Calculated properties

Calculations on a neutral Ga vacancy (site 1 of 3) in Ga3Al2N2P3 (Cm) (30-atom cell, from the pure elements) with HSE06 hybrid DFT (remark: doubtful: it includes the strain energy of another functional's geometry) yield an energy of formation of 3.96 eV. Calculations on a (1 1 0) slab of Li<sub>8</sub>Pb<sub>3</sub> (C2/m) (12.1 Å film) with HSE06 hybrid DFT (remark: doubtful: it includes the strain energy of another functional's geometry) yield a surface formation energy of 0.72 J/m². Calculations on a neutral vacancy on the Ga sublattice (V<sub>Ga</sub>) in ordered In<sub>0.25</sub>Ga<sub>0.25</sub>Al<sub>0.5</sub>N (I-42m) (32-atom cell, from the pure elements) with HSE06 hybrid DFT (remark: doubtful: it includes the strain energy of another functional's geometry) yield an energy of formation of 7.65 eV. Calculations on Sn<sub>11</sub>Si (C2) with MACE-MPA-0 (machine-learned potential) yield a longitudinal acoustic velocity (polycrystalline average) of 2.675 km/s, a v<sub>t</sub> (polycrystal) of 1.324 km/s and a Debye characteristic temperature from elastic data of 141.6 K. With r2SCAN+SOC, we obtain for BaY<sub>3</sub>Ru (Pmma) an average volume per atom of 33.7 Å³ per atom. Calculations on tungsten trisulphide (P6/mmm) with GGA-PBEsol yield an average volume per atom of 27.3 Å³ per atom. Calculations on a freestanding sheet of TiVSn<sub>2</sub>S<sub>8</sub> (P2/m) (2 layers) with HSE06+D3(BJ) yield an E<sub>vac</sub> − E<sub>VBM</sub> of 6.90 eV. Calculations on Au substituting for Pt (next to 4 Pd and 8 Pt) in MoPt6Pd (P4/mmm) (1 in 24) with HSE06 hybrid DFT yield a density of states N(E) averaged over approximately E<sub>F</sub> ± 0.4 eV of 0.690 states/eV per atom.